Computed values

r²SCAN+U predicts that Np3GaTl2O12 [P-1] has a mean atoms-in-molecules (AIM) charge on Tl of 0.84 e, a mean atoms-in-molecules (AIM) charge on Ga of 2.07 e, a mean atoms-in-molecules (AIM) charge on Np of 2.91 e and a mean atoms-in-molecules (AIM) charge on O of -1.04 e.
r²SCAN predicts that NbPSe [Immm] has an interband ε2 at 0.5 eV of 23, an interband ε2 at 0.75 eV of 18, an interband ε2 at 1 eV of 21, an interband ε2 at 1.25 eV of 18, an interband ε2 at 1.5 eV of 17 and an interband ε2 at 2 eV of 14.